The metal atom (of those within 4 Å) whose 1s level changes most at interstitial H (charge +1) in amorphous InGaZnO_x (In/Ga/Zn molar ratio 2/1/2) was studied in HSE06 ΔSCF on r²SCAN geometries (remark: not checked against measurements; a learned potential made the glass; some sites aren't minima in HSE06; some sites include a lasting rearrangement of the glass), where its 1σ of the Zn 2p CLS (N = 7 sites with Zn as that atom) equals 0.24 eV.

Al–F scission in adsorbed Al(CH₃CH(CH₂)CH₃)3F yielding surface-bound Al(CH₃CH(CH₂)CH₃)3 and F fragments on Al/Rh-terminated RhAl(110) was studied in RPBE//rev-vdW-DF2, where its transition-state energy relative to the adsorbed reactant equals 1.37 eV.

Within rev-vdW-DF2, a 3-atom W cluster on Si(100)-(2×1), with one OH and one H on each dimer, and every OH on the same side of the row (lowest form found, including any reaction with the surface) (remark: the same calculation in r2SCAN+rVV10 missed its lab check; it reacts with the surface, and a lower structure may well be missing) is found to have a ΔE per atom relative to bulk metal of 2.69 eV and an Eb = (E_slab + n E_atom − E_cluster/slab)/n of 6.04 eV.

Within HSE06 hybrid DFT, Se replacing one Ge atom in isolated 1L puckered GeSe (remark: the same atoms are lower as another defect; such sites, shapes and spins missed their lab check) is found to have a M_tot (spin only, q = +2) of 0.0 μB, a M_tot (spin only, q = +1) of 1 μB, a M_tot (spin only, q = 0) of 0.0 μB, a M_tot (spin only, q = -1) of 1 μB and a M_tot (spin only, q = -2) of 0.0 μB.